Calculated properties

According to r²SCAN+rVV10, the ordered Hg₀.₇₅Cd₀.₂₅S (001) surface [I4̄2m, tetragonal] has a VBM depth below vacuum of 5.83 eV. According to the RPA on the volume (on r²SCAN's orbitals), LiMoO₆V [Cm, monoclinic] has a volume in the random-phase approximation of 11.58 Å³/atom. According to r2SCAN, the BiS₄Sc₆ (131) surface [Cmcm, orthorhombic] (remark: perhaps lowered by a distortion) has an E_surf of 0.82 J m-2. According to r2SCAN, CN₂OSr₂ [C2/c, monoclinic] has a mass per unit volume of 3.93 g/cm3, an E_compound − E_competing phases of 59 meV per atom and an E_coh of 5.52 eV atom⁻¹.